First-principles data

Compound	Space group	System	Theory	Remark	Result	observed
PtAg₅	Pm	-	r2SCAN meta-GGA	-	density of states within about 0.4 eV of the Fermi level 0.291 states/eV per atom	-
MgZr12Al3	P4/mmm	Sn substituting for Al (site 1 of 2), 1 in 6	optB88-vdW	-	density of states within about 0.4 eV of the Fermi level 0.964 states/eV per atom	-
U₃As₄	I4̄3d	-	DFT-LDA	-	density of states within about 0.4 eV of the Fermi level 2.345 states/eV per atom; spin polarisation near the Fermi level 69.07 %; largest spin moment on one atom 1.672 μB	ordered moment 1.71 μB (Th3P4 type, for U)
Hf₃Zr₃VBi₂	P31m	Ta_Zr defect, 1 in every 9 substituted	r2SCAN+SOC	doubtful: the cells may differ in a second way, such as a distortion that only some of them made, so their differences needn't come from the stated change	density of states within about 0.4 eV of the Fermi level 0.732 states/eV per atom	-
Hf₅Ta₂C₇	P1̄	neutral Vac_C defect (next to 5 Hf and 1 Ta), 28-atom supercell	DFT (PBEsol)	-	density of states within about 0.4 eV of the Fermi level 0.228 states/eV per atom	-
ZrIr₂In	P4/mmm	Y_Zr defect, 1 in every 8 substituted	r2SCAN meta-GGA	-	density of states within about 0.4 eV of the Fermi level 0.334 states/eV per atom	-
ordered Ta₀.₁₂₅Nb₀.₈₇₅As₀.₁₂₅P₀.₈₇₅	P2	-	r2SCAN+SOC	-	density of states within about 0.4 eV of the Fermi level 0.224 states/eV per atom	-
LaPt₂PdSi₂	C2/m	-	optB88-vdW	-	density of states within about 0.4 eV of the Fermi level 0.499 states/eV per atom	-
Pd₂P	P31m	-	DFT-LDA	-	density of states within about 0.4 eV of the Fermi level 0.522 states/eV per atom	-
Au4In7Bi	P-43m	-	DFT (PBEsol)	doubtful	density of states within about 0.4 eV of the Fermi level 0.316 states/eV per atom	-
Sn3Si5C3Ge5	Pm	Bi substituting for Ge (site 1 of 5), 1 in 10	HSE06 hybrid DFT	-	density of states within about 0.4 eV of the Fermi level 0.111 states/eV per atom	-
Zr₂PtNiGe₄	Pm	neutral Vac_Pt defect, 32-atom supercell	DFT-LDA	doubtful: the cell, or its vacuum, may be too small for this result	density of states within about 0.4 eV of the Fermi level 0.575 states/eV per atom	-
Sr2PtPd3Ga4	P-4m2	-	r2SCAN meta-GGA	-	density of states within about 0.4 eV of the Fermi level 0.478 states/eV per atom	-
In3GaPSb3	R3m	Te substituting for P, 1 in 4	DFT (PBEsol)	-	density of states within about 0.4 eV of the Fermi level 0.139 states/eV per atom	-
ordered Ta₀.₅Nb₀.₅MoC	P3m1	-	DFT (PBEsol)	-	density of states within about 0.4 eV of the Fermi level 0.378 states/eV per atom	-
Nb4ZnSnC2	P-6m2	-	DFT-LDA	-	density of states within about 0.4 eV of the Fermi level 0.500 states/eV per atom	-
ScFeCo2C	P4/mmm	-	DFT (PBEsol)	-	density of states within about 0.4 eV of the Fermi level 0.678 states/eV per atom; spin polarisation near the Fermi level -25.49 %; shear modulus (Hill average) 121.8 GPa; Young's modulus (Hill average) 311.4 GPa; elastic constant C11 443.9 GPa; elastic constant C12 128.9 GPa	-
ZrNbTe₄	C2/m	neutral Te_Nb defect, 36-atom supercell	SG4	-	density of states within about 0.4 eV of the Fermi level 0.515 states/eV per atom	-
C15 TiCo₂	-	Nb_Ti defect, 1 in every 8 substituted	r2SCAN meta-GGA	-	density of states within about 0.4 eV of the Fermi level 1.332 states/eV per atom	-
SrPtNiGa₂	P4/nmm	-	DFT (PBEsol)	-	density of states within about 0.4 eV of the Fermi level 0.518 states/eV per atom	-
Fe₆BGe₂	P6̄2m	neutral Vac_Fe defect (13-fold site), 27-atom supercell	r2SCAN meta-GGA	-	density of states within about 0.4 eV of the Fermi level 0.486 states/eV per atom; spin polarisation near the Fermi level -58.07 %; net spin moment of the cell 38.38 μB; largest spin moment on one atom 2.525 μB	-
ordered Hf₀.₂₅Zr₀.₇₅	Pmm2	neutral Zr_Hf defect, 32-atom supercell	r2SCAN meta-GGA	-	density of states within about 0.4 eV of the Fermi level 0.977 states/eV per atom	-
ordered BaY₂Se₁.₅S₁.₅	C2/m	-	DFT (PBEsol)	-	density of states within about 0.4 eV of the Fermi level 0.386 states/eV per atom; energy of mixing from BaY2S3 and BaY2Se3 in the P-3m1 structure 13.55 meV/atom	-
Co3PdNi2	P-6m2	-	r2SCAN+rVV10	-	density of states within about 0.4 eV of the Fermi level 0.965 states/eV per atom; spin polarisation near the Fermi level -69.90 %; largest spin moment on one atom 2.058 μB	-